Cl on O's site in amorphous InGaZnO4, mean over sites by DD-PBE0 (remark: a learned potential made the glass; not checked against measurements) → ΔE_rxn of O vacancy filling (½Cl2 reference, charge 0 → +1, EF = EC, negative when favored) -1.40 eV, ΔE_rxn of O vacancy filling (½Cl2 reference, charge +2 → +1, EF = EC, negative when favored) -2.28 eV
Y5Pt3 (P63/mcm), r2SCAN structure by r2SCAN → G/A (ballistic) across (0001) 0.493 ×10¹⁵ S/m², G/A (ballistic) across (10-10) 0.281 ×10¹⁵ S/m², G/A (ballistic) across (11-20) 0.279 ×10¹⁵ S/m², G/A (ballistic) across (10-11) 0.421 ×10¹⁵ S/m²
gaseous Rh(OMe)2⁺, singlet, rearranged, cation of: dimethoxorhodium by ωB97X-D3(BJ) → shortest rhodium–oxygen distance 2.005 Å
a-InGaZnO (In:Ga:Zn = 5:1:3), In atom (with a share of the trapped electrons; neighbours O at 2.15, 2.19, 2.23 and 2.34 Å; nearest metal Zn at 2.61 Å; 3.88 Å from the defect) at interstitial H (charge -1; as a hydroxyl; nearest metals Zn at 2.3 Å, Zn at 2.6 Å, Zn at 2.6 Å, In at 2.7 Å and Ga at 3.0 Å) by r2SCAN (remark: such values missed their lab check, which had only other elements; a learned potential made the glass; it may ionize in a larger cell; metals trap two of the electrons, and in HSE06 such forms are almost never as stable as charge +1) → ¹¹⁵In C_Q -185 MHz, EFG asymmetry parameter η 0.19
Ta at the Σ11 (113)[1-10] symmetric tilt grain boundary in fcc Ir, one solute atom per 0.86 nm² by RPBE (remark: the same calculation in r2SCAN missed its lab check) → minimum segregation energy over all sites, relative to a substitutional site in bulk Ir (negative if bound) -0.08 eV
perovskite-phase SrZrO3, film orientation (001), biaxial strain +2%, space group Pnma (No. 62) by PBEsol (remark: not checked against measurements) → strain-induced energy change ΔE from the zero-stress state 50.2 meV per formula unit, mean biaxial stress (negative if compressive) 5.9 GPa
surface reaction Ru(cyclo[C(CHCH3)CHCHCHCHCH])(CH2CHCHCH2)_ads → Ru(CH2CHCHCH2)_ads + cyclo[C(CHCH3)CHCHCHCHCH]_ads on Ru(10-11) by harmonic transition-state theory on optB88-vdW//rev-vdW-DF2 (remark: the same calculation in rev-vdW-DF2 missed its lab check on barriers; a bond is so stretched that an adsorbate may be little more than its pieces; no saddle, and the path may rise further) → log₁₀ of the forward rate constant kf (s⁻¹) at 200 °C 11.3, log₁₀ of the forward rate constant kf (s⁻¹) at 300 °C 11.5, log₁₀ of the forward rate constant kf (s⁻¹) at 400 °C 11.7
wurtzite-type GaN with zinc substituted on 16.7% and titanium on 16.7% of the cation sites, (0001) layer biaxially strained by -2%, one Ga32Zn8Ti8N48 quasirandom cell, no configurational averaging by r2SCAN+rVV10 → average effective coordination number of Ga 3.9, mean bond length around Ga 1.928 Å, average effective coordination number of Zn 3.9, mean bond length around Zn 2.001 Å, average effective coordination number of Ti 3.9, mean bond length around Ti 1.911 Å